Computed values

r2SCAN predicts that the (011) cotunnite-type ZrO2 surface in Pnma has a γ_surf of 1.34 J m⁻². Experimentally, ZrO2 (monoclinic, P21/c) has a mean surface energy of 3.4 J/m² (surface enthalpy, anhydrous surface, averaged over facets, calorimetry on nanoparticles).

r²SCAN+rVV10 predicts that the (0001) La2SI2 surface in R-3m has a γ_surf of 0.11 J m⁻².

r2SCAN predicts that the (110) NiTi6N7 surface in I4/mmm has a γ_surf of 1.43 J m⁻².

r2SCAN predicts that the (21-31) Ca3Sc2O6 surface in R-3c has a γ_surf of 1.22 J m⁻².

r²SCAN+rVV10 predicts that the (10-12) surface of BaSr3Ag4Bi4 in P-3m1 has a γ_surf of 0.71 J m⁻².

r²SCAN+rVV10 gives the (110) VCo surface in Pm-3m a γ_surf of 3.12 J m⁻².

r2SCAN predicts that the (100) surface of V2BeP in P21/m has a γ_surf of 2.36 J m⁻².

r²SCAN+rVV10 gives the (10-11) ScZrS2 surface in P6_3/mmc a γ_surf of 1.52 J m⁻².

r2SCAN gives the (010) BaClF5 surface in P2_1/m a γ_surf of 0.26 J m⁻².

r2SCAN predicts that the (10-1) surface of Mn2Ni2GaAs in P21/m has a γ_surf of 1.22 J m⁻².

r2SCAN gives the (310) surface of Cr4TcMn5H10 in P4/m a γ_surf of 1.28 J m⁻².

r²SCAN+rVV10 gives the (210) surface of Cs2NaEuF6 in Fm-3m a γ_surf of 0.48 J m⁻².

r2SCAN gives the (010) CuHg2NiO4 surface in P2/c a γ_surf of 0.47 J m⁻².

r2SCAN predicts that the (001) LiFeCr4S8 surface in P-1 has a γ_surf of 0.50 J m⁻².

r2SCAN predicts that the (110) surface of Cs4CuAlTe4 in I222 has a γ_surf of 0.14 J m⁻².

r²SCAN+rVV10 gives the (102) surface of defect chalcopyrite HgGa2Se4 in I-4 a γ_surf of 0.57 J m⁻².

r²SCAN+rVV10 predicts that the (01-12) Ca3Pm3TlGeN2 surface in R-3m has a γ_surf of 1.13 J m⁻².

r2SCAN gives the (10-1) Be2GaAl5Si2N10 surface in P2_1 a γ_surf of 1.91 J m⁻².

r2SCAN predicts that the (100) Zn2RhIr3S8 surface in P-43m has a γ_surf of 1.06 J m⁻².

r²SCAN+U+rVV10 gives the (01-11) Rb4MnCl6 surface in R-3c a γ_surf of 0.34 J m⁻².

r2SCAN predicts that the (111) surface of Sc2Ti2O7 in C2/m has a γ_surf of 1.03 J m⁻².

r2SCAN predicts that the (110) Ni3SnN surface in Pm-3m (spin-unpolarized) has a γ_surf of 0.86 J m⁻².

r2SCAN predicts that the (11-25) NiSi5 surface in P-3m1 (spin-unpolarized) has a γ_surf of 1.53 J m⁻².

r2SCAN predicts that the (20-21) Zr3Os3BeSi2 surface in P-62m has a γ_surf of 2.72 J m⁻².

r2SCAN gives the (10-11) SrNi6PtAl6O18 surface in R-3 (remark: may be polar) a γ_surf of 1.49 J m⁻².

r2SCAN gives the (231) TaNb4Fe4Ge4 surface in I4/m a γ_surf of 2.01 J m⁻².

r2SCAN gives the (111) SrI2 surface in Fm-3m a γ_surf of 0.13 J m⁻².

r2SCAN predicts that the (11-23) LuScVFe3 surface in R3m has a γ_surf of 1.93 J m⁻².

r2SCAN predicts that the (110) Fe2NiGa4 surface in I4/mmm has a γ_surf of 1.40 J m⁻².

r²SCAN+rVV10 gives the (101) SrAgCuSiSe4 surface in I-4 (remark: perhaps lowered by a distortion) a γ_surf of 0.55 J m⁻².

r2SCAN predicts that the (10-12) surface of TaBeB in P63/mmc has a γ_surf of 3.43 J m⁻².

r²SCAN+rVV10 gives the (011) C24H20O2N8S16 surface in P-1 a γ_surf of 0.15 J m⁻².